Crystal  Space group  Case  Theory  Sn Mössbauer isomer shift with respect to CaSnO₃ or SnO₂ [mm/s]  QS(Sn) [mm/s]  tin electric field gradient (Vzz) [×10²¹ V/m²]  Electric field gradient asymmetry η at the tin nucleus
Mg₈GaSn₂  No. 12  recoil-free γ-ray resonance absorption by tin-119  r2SCAN  2.00  -0.25  2.94  0.41